monoclinic HfO₂ in #14, defect pair of substitutional Y on the Hf site and substitutional Ta on the Hf site, charge -1, spin 1/2, about C1 symmetry, nucleus: O with 1 Hf at 2.00 Å, 1 Ta at 2.02 Å and 1 Y at 2.28 Å, 2.02 Å from the atom with the most spin; DD-PBE0 on HSE06 geometries; isotropic ¹⁷O hyperfine coupling a 4.54 MHz; axial ¹⁷O hyperfine coupling b (A∥ = a + 2b) -3.71 MHz; quadrupole coupling eQVzz/h of ¹⁷O -1.92 MHz; net spin on the atom (in its Voronoi cell) 0.039 electrons